r²SCAN+rVV10 on rev-vdW-DF2 geometries predicts that an ordered monolayer of the thiol C12H26S (R-SH → RS* + H*, R = dodecyl, H* on a surface anion) on bare AlN(10-10) (4.32 molecules per nm², 2 per cell) (remark: this kind of calculation missed its lab check; such changes were mostly too negative) has a change in work function on coating (the step in the vacuum level, with no band bending) of -0.37 eV. optB88-vdW on rev-vdW-DF2 geometries gives an ordered monolayer of the thiol C4H10S (R-SH → RS* + H*, R = butyl, H* on a surface anion) on (-111) face of bare monoclinic HfO2 (Γ = 2.29 molecules nm⁻², 1/cell) (remark: this kind of calculation missed its lab check; such changes were mostly too negative) a change in work function on coating (the step in the vacuum level, with no band bending) of -0.78 eV. r²SCAN+rVV10 on rev-vdW-DF2 geometries gives an ordered monolayer of the carboxylic acid C9H18O2 (R-COOH → RCOO* + ½ H2, R = octyl) on unmodified copper (100) (Γ = 4.51 molecules nm⁻², 2/cell) (remark: this kind of calculation missed its lab check; such changes were mostly too negative) a change in work function on coating of -1.03 eV. r²SCAN+rVV10 on rev-vdW-DF2 geometries gives an ordered monolayer of the phosphonic acid C11H25O3P (R-PO(OH)2 → RPO3H* + ½ H2, R = undecyl) on unmodified molybdenum (110) (Γ = 4.09 molecules nm⁻², 2/cell) (remark: this kind of calculation missed its lab check; such changes were mostly too negative) a change in work function on coating of -2.45 eV. BEEF-vdW on rev-vdW-DF2 geometries predicts that an ordered monolayer of the alkyne C6H10 (R-C≡CH → RCC* + ½ H2, R = butyl) on bare Ru(0001) (5.29 molecules per nm², 1 per cell) (remark: this kind of calculation missed its lab check; such changes were mostly too negative) has a change in work function on coating of -1.35 eV. rev-vdW-DF2 predicts that an ordered monolayer of the phosphonic acid C10H6F17O3P (R-PO(OH)2 → RPO3H* + ½ H2, R = 1H,1H,2H,2H-perfluorodecyl) on unmodified silver (111) (Γ = 2.78 molecules nm⁻², 1/cell) (remark: this kind of calculation missed its lab check; such changes were mostly too negative) has a change in work function on coating of 0.92 eV. BEEF-vdW on rev-vdW-DF2 geometries gives an ordered monolayer of the carboxylic acid C11H5F17O2 (R-COOH → RCOO* + ½ H2, R = 1H,1H,2H,2H-perfluorodecyl) on unmodified tungsten (110) (Γ = 3.54 molecules nm⁻², 1/cell) (remark: this kind of calculation missed its lab check; such changes were mostly too negative; a carboxylate has bent over, and binds through its carbon too) a change in work function on coating of 0.93 eV. r²SCAN+rVV10 on rev-vdW-DF2 geometries gives an ordered monolayer of the amine C8H19N (R-NH2 → RNH2*, R = octyl) on (001) face of bare monoclinic WO3 (Γ = 1.84 molecules nm⁻², 1/cell) (remark: this kind of calculation missed its lab check; such changes were mostly too negative) a change in work function on coating (the step in the vacuum level, with no band bending) of -1.28 eV. optB88-vdW on rev-vdW-DF2 geometries predicts that an ordered monolayer of the sulfonic acid C18H38O3S (R-SO3H → RSO3* + H*, R = octadecyl, H* on a surface anion) on clean Cu2O(111) surface (Γ = 3.23 molecules nm⁻², 1/cell) (remark: this kind of calculation missed its lab check; such changes were mostly too negative; a non-stoichiometric surface may be more stable; includes a rearrangement of the surface) has a change in work function on coating (the step in the vacuum level, with no band bending) of -0.88 eV. BEEF-vdW on rev-vdW-DF2 geometries gives an ordered monolayer of the thiol C18H38S (R-SH → RS* + ½ H2, R = octadecyl) on bare Pt(111) (3.75 molecules per nm², 1 per cell) (remark: this kind of calculation missed its lab check; such changes were mostly too negative) a change in work function on coating of -1.93 eV. rev-vdW-DF2 gives an ordered monolayer of the alkyne C6H10 (Si-H* + R-C≡CH → Si-CH=CHR*, R = butyl) on Si(111) surface whose outermost atoms are each bonded to one terminal H (Γ = 3.13 molecules nm⁻², 2/cell) (remark: this kind of calculation missed its lab check; such changes were mostly too negative) a change in work function on coating (the step in the vacuum level, with no band bending) of -0.82 eV. BEEF-vdW on rev-vdW-DF2 geometries gives an ordered monolayer of the thiol C11H22S (R-SH → RS* + H*, R = undec-10-enyl, H* on a surface anion) on bare anatase TiO2(101) (3.45 molecules per nm², 2 per cell) (remark: this kind of calculation missed its lab check; such changes were mostly too negative; protons moved, so the layer isn't quite the equation's product) a change in work function on coating (the step in the vacuum level, with no band bending) of -1.35 eV. optB88-vdW on rev-vdW-DF2 geometries predicts that an ordered monolayer of the phosphonic acid C12H27O3P (R-PO(OH)2 → RPO3* + H2, R = dodecyl) on clean TiN(100) surface (Γ = 3.2 molecules nm⁻², 2/cell) (remark: this kind of calculation missed its lab check; such changes were mostly too negative; noisy by about 0.05 eV) has a change in work function on coating of 0.76 eV. r²SCAN+rVV10 on rev-vdW-DF2 geometries predicts that an ordered monolayer of the sulfonic acid C6H6O3S (R-SO3H → RSO3* + H*, R = phenyl, H* on a surface anion) on clean alpha-Al2O3 (0001) (Γ = 5.11 molecules nm⁻², 2/cell) (remark: this kind of calculation missed its lab check; such changes were mostly too negative; includes a rearrangement of the surface) has a change in work function on coating (the step in the vacuum level, with no band bending) of -2.90 eV. rev-vdW-DF2 gives an ordered monolayer of the thiol C18H38S (R-SH → RS* + H*, R = octadecyl, H* on a surface anion) on bare wurtzite ZnO(10-10) (Γ = 4.47 molecules nm⁻², 3/cell) (remark: this kind of calculation missed its lab check; such changes were mostly too negative) a change in work function on coating (the step in the vacuum level, with no band bending) of -0.63 eV. rev-vdW-DF2 predicts that an ordered monolayer of the silanetriol C8H20O3Si (O-H* + R-Si(OH)3 → O-Si(OH)2R* + H2O, R = octyl) on α-quartz SiO2(0001) with 9.7 geminal silanols per nm² (3.25 molecules per nm², 2 per cell) (remark: this kind of calculation missed its lab check; such changes were mostly too negative; the silanes aren't cross-linked) has a change in work function on coating (the step in the vacuum level, with no band bending) of -0.40 eV. optB88-vdW on rev-vdW-DF2 geometries gives an ordered monolayer of the phosphonic acid C8H19O3P (R-PO(OH)2 → RPO3H* + ½ H2, R = octyl) on unmodified tantalum (110) (Γ = 3.72 molecules nm⁻², 2/cell) (remark: this kind of calculation missed its lab check; such changes were mostly too negative; noisy by about 0.05 eV) a change in work function on coating of -2.48 eV. optB88-vdW on rev-vdW-DF2 geometries predicts that an ordered monolayer of the thiol C12H10S (R-SH → RS* + H*, R = biphenyl-4-yl, H* on a surface anion) on (-111) face of bare monoclinic ZrO2 (Γ = 4.51 molecules nm⁻², 2/cell) (remark: this kind of calculation missed its lab check; such changes were mostly too negative; protons moved, so the layer isn't quite the equation's product) has a change in work function on coating (the step in the vacuum level, with no band bending) of -1.02 eV. BEEF-vdW on rev-vdW-DF2 geometries gives an ordered monolayer of the thiol C18H38S (R-SH → RS* + ½ H2, R = octadecyl) on bare Rh(111) (4.6 molecules per nm², 2 per cell) (remark: this kind of calculation missed its lab check; such changes were mostly too negative) a change in work function on coating of -1.54 eV. rev-vdW-DF2 gives an ordered monolayer of the thiol C12H23F3S (R-SH → RS* + ½ H2, R = 12,12,12-trifluorododecyl) on unmodified cobalt (0001) (Γ = 3.81 molecules nm⁻², 1/cell) (remark: this kind of calculation missed its lab check; such changes were mostly too negative) a change in work function on coating of -1.06 eV.